Calculated properties

At the r2SCAN+rVV10 level, a free-standing (111) film of 5 cation layers cut from polar orthorhombic (Pca21) HfO2 (polar axis c, with 5 H2O taken up on each face per 45 Å² cell) (remark: not checked against measurements) shows a mean bond length in cation layer 1 (counted from the polarization's positive face) of 2.114 Å, a mean bond length in cation layer 2 (counted from the polarization's positive face) of 2.120 Å, a mean bond length in cation layer 3 (counted from the polarization's positive face) of 2.122 Å, a mean bond length in cation layer 4 (counted from the polarization's positive face) of 2.121 Å and a mean bond length in cation layer 5 (counted from the polarization's positive face) of 2.125 Å.